Q: What does r2SCAN-D4/SMD//B3LYP-D4 give for the aluminum silicate model compound SiF3-OAl(OH)2(H2O) undergoing Si–O cleavage by OH⁻ in aqueous medium (3 extra explicit H2O, [etchant] = 1 M, associative pathway) (remark: this method missed its lab check; includes the metal's uptake of water; the metal may hold too few waters; forms with a further bridge, which can be much lower, were left out)?
A: The Gibbs energy of the third intermediate relative to the separated reactants (adduct, 25 °C) is -74.1 kJ/mol and the Gibbs energy of the product complex relative to the separated reactants (25 °C) is -66.0 kJ/mol.

Q: What does DLPNO-CCSD(T)/CBS//B3LYP-D4 plus ωB97M-V/SMD solvation give for Al–P bond oxidation in Al(OH)2(H2O)-PH2 (AlP cluster model) by aqueous H2O2 (multistep oxidation in 1 M etchant with 3 extra explicit solvent waters) (remark: this method missed its lab check; includes the metal's uptake of water; the metal may hold too few waters)?
A: The Gibbs energy of the third intermediate relative to the separated reactants (with the bond whole and a new group other than water on the metal, 25 °C) is -41.4 kJ/mol, the Gibbs energy of the fourth transition state relative to the separated reactants (P-O forms, Al-P breaks, O-O breaks and H transfer, 25 °C) is 18.9 kJ/mol and the Gibbs energy of the product complex relative to the separated reactants (25 °C) is -427.1 kJ/mol.

Task: estimate the LC-ωPBE-D3(BJ)/SMD//B3LYP-D4 result for the scission by HF(aq) with HCl(aq) of the Si–N bond in the Si(NH2)2(OH)-NH2 cluster model of SiN_x (explicit solvation by 3 extra waters, 1 molar etchant in preassociated form, associative channel) (remark: this method missed its lab check).
Answer: Gibbs energy of the third intermediate relative to the separated reactants (adduct, 25 °C) -101.9 kJ/mol, Gibbs energy of the fourth transition state relative to the separated reactants (Si-F forms, 25 °C) -77.2 kJ/mol, Gibbs energy of the fourth intermediate relative to the separated reactants (adduct, 25 °C) -171.2 kJ/mol, Gibbs energy of the fifth transition state relative to the separated reactants (Si-N breaks, 25 °C) -125.5 kJ/mol and Gibbs energy of the product complex relative to the separated reactants (25 °C) -168.6 kJ/mol

Task: estimate the PBE0-D3(BJ)/SMD//B3LYP-D4 result for the aqueous-phase attack of the HF2⁻ ion that cleaves the Si–N bond of Si(NHSiH3)F2-NHSiH3 (a cluster representing silicon nitride) (3 extra explicit H2O, [etchant] = 1 M, associative pathway) (remark: this method missed its lab check).
Answer: Gibbs energy of the third intermediate relative to the separated reactants (adduct, 25 °C) 6.5 kJ/mol